formula & space group & case & theory & remark & result & experiment \\
\hline
C2 Mn3 N1 & No. 187 & - & r2SCAN & - & maximum magnetic moment on an individual atom 2.27 μ_B; μ_0M_s 0.00 T; modulus of the electron spin polarization P(EF) 0.00 %; ferromagnetic stabilization energy relative to the lowest competing magnetic order -93 meV per magnetic atom & - \\
Al5 Gd3 O12 & No. 164 & - & HSE06 & - & calculated band gap 5.0 eV & Al5 Gd3 O12 (garnet, Ia-3d): optical gap 5.87 eV (UV/vis absorption) \\
WGa & Cmce & - & r2SCAN & - & ΔHf 0.0 eV atom⁻¹ & - \\
Al2 Mg1 Se4 & No. 164 & reaction: release_Se & the RPA on a reaction (on r²SCAN's orbitals) & - & RPA reaction energy for release of solid Se 1.82 eV per Se atom & - \\
La2AlSe5 & P4/mmm & - & r²SCAN+rVV10 & - & ΔHf -1.6 eV atom⁻¹ & - \\
Ge3Se7 & R-3m & - & r²SCAN+rVV10 & - & ΔHf -0.1 eV atom⁻¹ & - \\
ordered CaTe0.25Se0.75(01-18) slab & No. 166 & - & r²SCAN+rVV10 & - & γ_surf 0.5 J/m2 & - \\
Ba1 Ge1 Si1 & No. 62 & - & r2SCAN & - & ΔHf -0.5 eV atom⁻¹ & - \\
Al1 Cu2 Fe1 Se4 & No. 121 & - & r2SCAN & - & maximum magnetic moment on an individual atom 3.54 μ_B; μ_0M_s 0.00 T; ferromagnetic stabilization energy relative to the lowest competing magnetic order -78 meV per magnetic atom & - \\
Ba2 Mo1 O6 Tc1 & No. 123 & - & r2SCAN & - & maximum magnetic moment on an individual atom 1.44 μ_B; μ_0M_s 0.09 T; modulus of the electron spin polarization P(EF) 100 % & - \\
Ca1 Nb2 O4 & No. 57 & element: Li & r2SCAN & - & gravimetric capacity when filled with Li 46 mAh/g & - \\
B3 Cs1 N6 Ra4 & No. 229 & - & HSE06 & - & calculated band gap 2.4 eV & - \\
Ba1 Nb5 O8 & No. 83 & - & r²SCAN+DMFT at 600 K, paramagnetic & - & DMFT mass enhancement 1.10; coefficient of the T-linear electronic heat capacity per formula unit in DMFT 4.9 mJ/(mol K²); instantaneous on-site magnetic moment m_inst (DMFT) 1.53 μ_B; DMFT persistent local moment 0.07 μ_B; energy gap from paramagnetic DMFT 0.0 eV & - \\
Co1 Mn1 O2 & No. 33 & - & r²SCAN+U & - & net magnetization 0.5 Bohr magnetons per atom & - \\
Al1 Ba1 Hf1 & No. 59 & - & r2SCAN & the magnetic order is undecided & net magnetization 0.0 Bohr magnetons per atom & - \\
Co3 Ni1 Ta2(11-26) slab & No. 166 & - & r2SCAN & - & work function 4.3 eV & - \\
Co2 Cu2 Pd12 S7 & No. 215 & - & r2SCAN & - & shear modulus 42 GPa; Young modulus 113 GPa & - \\
Cu6 Y5 & No. 65 & - & r2SCAN & - & mean atomic volume 21 A^3/atom & - \\
Ba1 La1 N3 Sn2 & No. 12 & - & r2SCAN & - & ρ 6.25 g/cm3; energy relative to the most stable decomposition products 102 meV per atom; E_coh per atom 4.48 eV atom⁻¹ & - \\
Ba1 Na1 P1(0001) slab & No. 194 & - & r2SCAN & perhaps lowered by a distortion & γ_surf 0.6 J/m2 & - \\
Fe1 Mn2 Os1 & No. 123 & - & r2SCAN & - & maximum magnetic moment on an individual atom 3.52 μ_B; μ_0M_s 0.67 T; modulus of the electron spin polarization P(EF) 27 %; ferromagnetic stabilization energy relative to the lowest competing magnetic order -177 meV per magnetic atom & - \\
Cd1 Cs2 I6 Sr1(11-2) slab & No. 14 & - & r²SCAN+rVV10 & - & γ_surf 0.3 J/m2 & - \\
BaCoGaN2 & P21/c & - & r2SCAN & - & ρ 6.25 g/cm3; energy relative to the most stable decomposition products 482 meV per atom; E_coh per atom 3.95 eV atom⁻¹ & - \\
CdI2-type GeS2 & - & - & r²SCAN+rVV10 & - & ρ 3.82 g/cm3; E_coh per atom 3.69 eV atom⁻¹ & GeS2 (orthorhombic, Fdd2): density 2.94 g/cm³ (287 K); GeS2 (phase not stated): cohesive energy 3.63 eV per atom (heats of formation) \\